DFT results

- an extra F atom in amorphous W2C, mean over cells, at the most stable site: r2SCAN meta-GGA (remark: a most stable site has a host atom moved to another place, and a lower one may have been missed; a learned potential made the glass) distance from F to the nearest host atom 2.15 Å, coordination number of F 4